Simulation summary

| Crystal | Case | Functional | Remark | Shortest bond from adsorbate F to surface Hf [Å] | Largest change in Cl-F bond length on adsorption [Å] |
|---|---|---|---|---|---|
| ClF3 adsorbate on a fluorinated m-HfO2(-111) slab, 18.3 F atoms/nm² | adsorbed without dissociation, 0.76/nm² | r2SCAN+rVV10 | partly dissociated, with a bond stretched by over 18%; the surface is metastable, as it has a lower form; a bond of the surface opens | 2.10 | 0.334 |